Calculated properties

At the r2SCAN+rVV10 level, a single Pb adatom on monolayer MoSe2 (remark: this method missed its lab check on barriers) shows a lowest hopping diffusion barrier of 0.164 eV.
According to DFT (PBEsol), an isolated Al adatom on strained Au(111) (in-plane ε_xx = ε_yy = −3%) (remark: not checked against measurements) has a lowest hopping diffusion barrier of 0.109 eV and an activation barrier for atomic exchange between the adatom and the surface layer of 0.391 eV.
According to r2SCAN+rVV10, a single Ni adatom on bare anatase TiO2(101) (remark: this method missed its lab check on barriers; the adatom is metastable, as it's lower once it enters or rearranges the surface; it may sink or react before it hops; it lies within the top layers, so is no ordinary adatom) has a lowest hopping diffusion barrier of 1.255 eV and a hopping diffusion barrier E_hop along the next-easiest direction after the easiest of 1.852 eV.
At the r2SCAN+rVV10 level, one adsorbed N atom on an Pt(100) substrate (remark: this method missed its lab check on barriers) shows a lowest hopping diffusion barrier of 0.325 eV.
According to r2SCAN+rVV10, Pb/1T-PtS2 monolayer (single adatom) (remark: this method missed its lab check on barriers; may depend on the cell and k-mesh) has a lowest hopping diffusion barrier of 0.093 eV.
At the DFT (PBEsol) level, a single Ga_ad on Si(111) with all top-layer Si atoms singly Cl-terminated (remark: the same calculation in r2SCAN+rVV10 missed its lab check on barriers) shows a lowest hopping diffusion barrier of 0.170 eV.
According to r2SCAN+rVV10, one adsorbed Ir atom on an Ag(100) substrate (remark: this method missed its lab check on barriers; functionals disagree on its spin) has a lowest hopping diffusion barrier of 1.077 eV and an activation barrier for atomic exchange between the adatom and the surface layer of 0.388 eV.
According to RPBE, one adsorbed Ge atom on an Pd(100) substrate (remark: the same calculation in r2SCAN+rVV10 missed its lab check on barriers; the program warned about an electronic state; the slab's magnetism may be an artefact) has a lowest hopping diffusion barrier of 1.070 eV and an activation barrier for atomic exchange between the adatom and the surface layer of 0.570 eV.
At the r2SCAN+rVV10 level, a single Al adatom on Al(111) at +3% biaxial strain (remark: not checked against measurements) shows a lowest hopping diffusion barrier of 0.057 eV.
According to r2SCAN+rVV10, a single Au adatom on Cu(111) under 3% of biaxial tension (remark: not checked against measurements) has a lowest hopping diffusion barrier of 0.075 eV.
At the r2SCAN+rVV10 level, a single Zr adatom on θ-TaN(0001), with a full layer of NH in the places of the next N (remark: this method missed its lab check on barriers; it has partly or wholly broken a bond of the surface; the program warned about an electronic state; the slab's magnetism may be an artefact; an idealized termination) shows a lowest hopping diffusion barrier of 1.556 eV.
According to r2SCAN+rVV10, Fe/Fe(110), single adatom (remark: this method missed its lab check on barriers) has a lowest hopping diffusion barrier of 0.299 eV.